{"formula": "InAl3O6", "sg": "Cm", "case": "-1.5% biaxial strain in the (100) plane", "xc": "DFT (PBEsol)", "theoretical lowest direct bandgap [eV]": 3.526}